gaseous LuMe3 (name: trimethyllutetium) was studied in ωB97M-V//ωB97X-D3(BJ) (remark: not checked against measurements), where its ionization energy without geometry relaxation equals 8.64 eV, its adiabatic ionisation potential (AIP) equals 8.04 eV, its VEA equals 0.49 eV, its AEA equals 0.66 eV and its anion vertical detachment energy equals 0.74 eV.

gaseous (CF3CO)2O (name: trifluoroacetic anhydride) was studied in r2SCAN-D4//ωB97X-D3(BJ) (remark: this method's mean absolute error is over its lab check's limit), where its ionization energy without geometry relaxation equals 11.10 eV and its AEA equals 1.43 eV.

gaseous SBr2 (name: sulfur dibromide) was studied in B2GP-PLYP-D3(BJ)//ωB97X-D3(BJ) (remark: not checked against measurements), where its ionization energy without geometry relaxation equals 9.15 eV, its VEA equals 0.89 eV, its AEA equals 2.25 eV and its anion vertical detachment energy equals 3.58 eV.

Within B2GP-PLYP-D3(BJ)//ωB97X-D3(BJ), gaseous WH2Cl (name: chlorodihydridotungsten) (remark: not checked against measurements) is found to have an ionization energy without geometry relaxation of 8.53 eV, an adiabatic ionisation potential (AIP) of 8.36 eV, a VEA of 1.02 eV, an AEA of 1.47 eV and an anion vertical detachment energy of 2.04 eV.

gaseous AlH2Et (name: ethyldihydridoaluminium) was studied in CCSD(T)//ωB97X-D3(BJ), where its ionization energy without geometry relaxation equals 9.95 eV and its adiabatic ionisation potential (AIP) equals 8.96 eV.

Within B2GP-PLYP-D3(BJ)//ωB97X-D3(BJ), gaseous AlF3 (name: aluminium trifluoride) is found to have an ionization energy without geometry relaxation of 15.02 eV and an adiabatic ionisation potential (AIP) of 14.39 eV.

gaseous IrCp(CO)(OH2) (name: aqua(carbonyl)(cyclopentadienyl)iridium) was studied in B2GP-PLYP-D3(BJ)//ωB97X-D3(BJ) (remark: not checked against measurements), where its ionization energy without geometry relaxation equals 6.49 eV, its adiabatic ionisation potential (AIP) equals 6.33 eV, its VEA equals 0.11 eV, its electron affinity (adiabatic, anion in loosely held pieces) equals 1.35 eV and its vertical detachment energy (VDE) of the anion as a loosely bound fragment complex equals 2.37 eV.

gaseous GaH(OtBu) (name: (tert-butoxo)hydridogallium) was studied in B2GP-PLYP-D3(BJ)//ωB97X-D3(BJ) (remark: not checked against measurements), where its ionization energy without geometry relaxation equals 7.68 eV, its adiabatic ionisation potential (AIP) equals 6.67 eV, its VEA equals 0.93 eV, its AEA equals 1.44 eV and its anion vertical detachment energy equals 1.92 eV.

Within CCSD(T)//ωB97X-D3(BJ), gaseous Nb(OH) (name: hydroxoniobium) (remark: not checked against measurements) is found to have an ionization energy without geometry relaxation of 6.84 eV, an adiabatic ionisation potential (AIP) of 6.48 eV, a VEA of 0.83 eV, an AEA of 0.87 eV and an anion vertical detachment energy of 0.89 eV.

Within PBE0-D3(BJ)//ωB97X-D3(BJ), gaseous PtCl3 (name: platinum trichloride) (remark: not checked against measurements) is found to have an ionization energy without geometry relaxation of 10.19 eV, an adiabatic ionisation potential (AIP) of 9.86 eV, a VEA of 3.86 eV, an AEA of 4.02 eV and an anion vertical detachment energy of 4.14 eV.

gaseous C3H6 (name: propene) was studied in CCSD(T)//ωB97X-D3(BJ), where its ionization energy without geometry relaxation equals 10.04 eV and its adiabatic ionisation potential (AIP) equals 9.69 eV.

gaseous Pt(CO)2(PF3) (name: dicarbonyl(trifluorophosphine)platinum) was studied in r2SCAN-D4//ωB97X-D3(BJ) (remark: not checked against measurements), where its ionization energy without geometry relaxation equals 9.28 eV, its adiabatic ionisation potential (AIP) equals 8.41 eV, its VEA equals 1.37 eV, its AEA equals 1.73 eV and its anion vertical detachment energy equals 1.82 eV.

gaseous GeBr3I (name: tribromoiodogermane) was studied in r2SCAN-D4//ωB97X-D3(BJ) (remark: this method's mean absolute error is over its lab check's limit), where its ionization energy without geometry relaxation equals 9.58 eV.

gaseous Nb(OEt) (name: ethoxoniobium) was studied in CCSD(T)//ωB97X-D3(BJ) (remark: not checked against measurements), where its ionization energy without geometry relaxation equals 6.48 eV, its adiabatic ionisation potential (AIP) equals 5.94 eV, its VEA equals 0.79 eV, its AEA equals 0.84 eV and its anion vertical detachment energy equals 0.86 eV.

gaseous SnF3Cl (name: chlorotrifluorotin) was studied in ωB97M-V//ωB97X-D3(BJ) (remark: not checked against measurements), where its ionization energy without geometry relaxation equals 13.25 eV, its adiabatic ionisation potential (AIP) equals 12.45 eV, its VEA equals 1.34 eV, its AEA equals 2.52 eV and its anion vertical detachment energy equals 3.93 eV.

gaseous ReOBr (name: bromooxorhenium) was studied in ωB97M-V//ωB97X-D3(BJ) (remark: not checked against measurements), where its ionization energy without geometry relaxation equals 8.98 eV, its adiabatic ionisation potential (AIP) equals 8.93 eV, its VEA equals 1.83 eV, its AEA equals 2.16 eV and its anion vertical detachment energy equals 2.34 eV.